DFT results

- Bi2ZnTiO6 (Cm): vdW-DF3-opt2 V/N 14 Å^3/atom
- Li6GeS (I41/amd): DFT (r2SCAN) V/N 14 Å^3/atom
- FeMoI5 (C2/m): r2SCAN+U+rVV10 V/N 38 Å^3/atom
- TlCrO2 (R-3m): DFT-PBEsol V/N 14 Å^3/atom